{"compound": "monoclinic HfO2", "space_group": "P21/c", "system": "Ba on Hf's site, in its lowest form at each charge", "method": "DFT-r2SCAN", "remark": "not checked against measurements", "relaxation volume of the defect with charge -2, electron chemical potential at the VBM [Å³]": 20.0, "relaxation volume in charge state -2 with the Fermi level at the conduction band minimum [Å³]": 18.3, "strain derivative of the defect formation energy, dE_f/dε, for biaxial tension in the (001) plane, q = -2, E_F at the VBM [meV/%]": -435, "strain sensitivity of the charged-state formation energy at the VBM, q = -2, uniaxial tensile stress along [100], signed per unit tensile strain [meV/%]": -191}
{"compound": "w-aluminium nitride", "system": "(N_i + H_i) complex, minimum-energy configuration at every charge state", "method": "DD-r2SCAN", "remark": "not checked against measurements", "relaxation volume of the defect with charge -2, electron chemical potential at the VBM [Å³]": 13.0, "relaxation volume in charge state -2 with the Fermi level at the conduction band minimum [Å³]": -1.0, "strain derivative of the defect formation energy, dE_f/dε, for biaxial tension in the (001) plane, q = -2, E_F at the VBM [meV/%]": -492, "lowest slope of formation energy vs. tensile strain among defect orientations, uniaxial stress along [100], charge -2, Fermi level at the valence band maximum [meV/%]": -176, "max. dE_f/dε over orientations (uniaxial stress ∥ [100], tensile ε > 0, q = -2, E_F = E_VBM) [meV/%]": -175}
{"compound": "4H-carborundum", "space_group": "P6_3mc", "system": "(V_Si + B_Si) complex, lowest-energy state along the hop path", "method": "DFT-PBEsol", "remark": "a rival form or path lies close; not checked against measurements", "relaxation volume in charge state 0 [Å³]": -14.1}
{"compound": "diamond cubic Si", "space_group": "Fd-3m", "system": "Zn on Si's site next to interstitial Na, in its lowest form at each charge", "method": "DFT-r2SCAN", "relaxation volume in charge state 0 [Å³]": 16.3, "(dE_f/dε_∥)_min over orientations, (001) biaxial strain, tension positive, q = 0 [meV/%]": -132, "upper bound over defect orientations of the formation energy change per unit tensile biaxial strain in the (001) plane, defect charge 0 [meV/%]": -121, "strain derivative of the defect formation energy for uniaxial stress along [110] (tensile strain positive), charge state 0, minimum over defect orientations [meV/%]": -83, "strain derivative of the defect formation energy for uniaxial stress along [110] (tensile strain positive), charge state 0, maximum over defect orientations [meV/%]": -30}
{"compound": "wurtzite gallium(III) nitride", "system": "(V_Ga + La_Ga) complex, lowest-energy state along the hop path", "method": "DFT-r2SCAN", "remark": "a rival form or path lies close; not checked against measurements", "relaxation volume of the defect with charge -3, electron chemical potential at the VBM [Å³]": 16.7, "relaxation volume in charge state -3 with the Fermi level at the conduction band minimum [Å³]": -0.4}
{"compound": "theta-aluminium oxide", "system": "Mg_i center, lowest-energy state along the hop path", "method": "DFT-PBEsol", "remark": "a rival form or path lies close; not checked against measurements", "relaxation volume of the defect with charge +2, electron chemical potential at the VBM [Å³]": 11.5, "relaxation volume in charge state +2 with the Fermi level at the conduction band minimum [Å³]": 25.9}